Computed values

Within PBEsol, Y3AsTe2 [P-3m1, #164] (under biaxial strain of +0.75% in the (0001) plane) is found to have a min. optical phonon freq. at Γ (imag. as negative) of 85.23 1/cm. Within MACE-MPA-0 (machine-learned potential), MgPbTi2O6 [Pmm2, #25] is found to have a min. optical phonon freq. at Γ (imag. as negative) of 68.20 1/cm.